amorphous InGaZnO4 with a low mass density of 5.53 g cm⁻³, O atom (bonded to 2 In and 1 Zn at 1.94 to 2.07 Å), no defects, quench #2 by HSE06 on r²SCAN geometries (remark: such values missed their lab check; a learned potential made the glass) → C_Q (e²qQ/h) of ¹⁷O 5.64 MHz